Simulation summary

r2SCAN predicts that ThOs₂P₂ (I4/mmm, tetragonal) has a volume of 17.4 Å^3/atom. r2SCAN gives scheelite ThGeO₄ a m*_DOS,e of 0.71 m0, a lightest principal electron mass of 0.69 m0, a m*e along the heaviest axis of 0.79 m0, an interband spacing to the next-higher band at the electron band edge of 0.90 eV, a hole DOS mass of 9.23 m0 and a minimum eigenvalue of the hole effective-mass tensor of 2.75 m0. optB86b-vdW gives Tl₂Sn₂Te₃ (R3̄m, rhombohedral) a density ρ of 7.25 g/cm^3 and a decomposition energy (negative if stable) of 29 meV/atom. r2SCAN+rVV10 gives Sc(N₃)Cl₂ (P1̄, triclinic) (remark: without LO-TO splitting) an ω_max(Γ) of 2224 cm⁻¹. r2SCAN predicts that LiFe₂Si (Pmmn, orthorhombic) has a maximum local moment m_max of 2.67 μ_B, a magnetic polarization J of 0.00 T, a spin polarization ratio at the Fermi energy (absolute value) of 0.0 % and a FM stabilisation energy against the most favourable competing order of -56.4 meV per magnetic atom. r2SCAN gives NaMg₄(AsO₄)₃ (I4̄2d, tetragonal) a hydrostatic piezoelectric strain constant of 0.0 pC/N, a largest shear component of the piezoelectric tensor dij of 2.3 pC/N and a largest squared coupling factor of the thickness-shear mode of 0.6 %. r2SCAN gives ZnCH₂F₄ (F4̄3m, cubic) a volume of 11.3 Å^3/atom. r2SCAN predicts that wolframite-type ScNbO₄ (P2/c, monoclinic) (temperature: 300) has a LTC in the direction of easiest heat flow at 300 K from the phonon Boltzmann equation at the r2SCAN level of 10.90 W/(m·K), an isotropic average of the lattice thermal conductivity tensor at 300 K without isotopic disorder (phonon Boltzmann equation, r2SCAN meta-GGA) of 8.50 W/(m·K), a r2SCAN BTE 4ph share of heat-carrying phonon scattering at T = 300 K of 4 %, a phonon MFP at 50% of cumulative κL at 300 K from the Boltzmann transport equation with r2SCAN of 23.9 nm, an a-axis lattice thermal conductivity at 300 K (r2SCAN, phonon BTE) of 8.74 W/(m·K) and a BTE-calculated b-direction phonon thermal conductivity κph at 300 K in r2SCAN of 5.97 W/(m·K).